Crystal & Space group & Functional & Calculated electronic band gap [eV] \\
\hline
cubic perovskite SrCoO3 & Pm-3m & r2SCAN meta-GGA & 0.00 \\